Calculated properties

HSE06 ΔSCF on r2SCAN+rVV10 geometries gives a C atom (bonded to H and 2 C) of intact adsorbed acetylacetone (enol) on dehydrated a-SiO₂ (strained, exposed Si sites, 1.4 free OH nm⁻²) (coverage 0.69 per nm²) (remark: not checked against measurements; one small patch, and a learned potential made the glass; the surface is metastable, as it has a lower form; at best metastable, as a reacted form is lower) a ΔBE(C 1s) vs. C bonded to H and 2 C in Hacac(g) of 0.98 eV.